First-principles data

Q: What does a mean-field microkinetic model on RPBE//rev-vdW-DF2 (worse than guessing on published processes) give for Cu(111) surface under thermal ALD of Cu with [CuCl]3 and NH3 supplied in turn (doses: 10 Pa for 2 s then 100 Pa for 10 s, with 5 s purges) (remark: this model missed its lab check; growth may be false or begin too cold, as the functionals may put it too far downhill; no growth of Cu; that may be false, as this functional puts deposition too far uphill)?
A: The net growth per cycle (GPC) of Cu at 100 °C is 0.00 atoms/nm², the net growth per cycle (GPC) of Cu at 200 °C is 0.00 atoms/nm², the net growth per cycle (GPC) of Cu at 300 °C is 0.00 atoms/nm² and the net growth per cycle (GPC) of Cu at 400 °C is 0.00 atoms/nm².